Computed values

cubic IrSiTa [F-43m] was studied in AK13, where its ε_∞ (isotropic average) equals 16.57, its n_∞ (orientational average) equals 4.070 and its optical anisotropy Δn (n_e − n_o) equals 0.000.

Within DFT-PBEsol, In2STe2 [Cc] (remark: doubtful) is found to have an ε_∞ (isotropic average) of 8.902 and a n_∞ (orientational average) of 2.984.

zinc-blende MgSe [F-43m] was studied in DFT (LDA), where its ε_∞ (isotropic average) equals 4.819, its n_∞ (orientational average) equals 2.195 and its optical anisotropy Δn (n_e − n_o) equals 0.000. When MgSe (phase not stated) is measured, the refractive index is 2.48 (at 589 nm). When MgSe (rock salt, Fm-3m) is measured, the electronic permittivity is 5.9.

Within DFT-PBEsol, triclinic Ag4GeS6Ti [P1] (remark: doubtful) is found to have an ε_∞ (isotropic average) of 9.651 and a n_∞ (orientational average) of 3.107.

Within DFT-PBEsol, orthorhombic ordered AlAs0.4Sb0.6 [Imm2] (remark: doubtful) is found to have an ε_∞ (isotropic average) of 11.22 and a n_∞ (orientational average) of 3.350.

Within DFT-PBEsol, monoclinic Br4Cl2Cs5Rb [C2/m] is found to have an ε_∞ (isotropic average) of 2.594 and a n_∞ (orientational average) of 1.611.

monoclinic AgGa2NaS2Te2 [C2] (on the lattice of NaAgAl2S2Te2) was studied in DFT-PBEsol (remark: doubtful), where its ε_∞ (isotropic average) equals 7.829 and its n_∞ (orientational average) equals 2.798.

tetragonal O5SSc2Sr3 [P4/mmm] was studied in DFT (LDA), where its ε_∞ (isotropic average) equals 4.692, its n_∞ (orientational average) equals 2.166 and its optical anisotropy Δn (n_e − n_o) equals -0.011.

tetragonal C8PbSi7 [P-4m2] was studied in DFT-PBEsol (remark: doubtful), where its ε_∞ (isotropic average) equals 7.891, its directionally averaged lattice thermal conductivity κ_L at 300 K equals 130.0 W m-1 K-1, its basal-plane (⊥ c) lattice thermal conductivity at T = 300 K equals 179.8 W m-1 K-1, its κ_L,c(300 K) equals 30.33 W m-1 K-1, its isotopically pure lattice thermal conductivity κ_pure at 300 K, averaged over x, y and z equals 143.8 W m-1 K-1 and its n_∞ (orientational average) equals 2.809.

AlIn3S4Se2 [Cm] was studied in DFT-r2SCAN, where its ε_∞ (isotropic average) equals 4.650 and its n_∞ (orientational average) equals 2.156.

Within EV93, Mg4SSe2Te [P-4m2] (+1.6% uniaxial strain along [110]) is found to have an ε_∞ (isotropic average) of 4.387 and a n_∞ (orientational average) of 2.095.

Within DFT-PBEsol, CuBS2 [P21] (remark: doubtful) is found to have an ε_∞ (isotropic average) of 9.950 and a n_∞ (orientational average) of 3.154.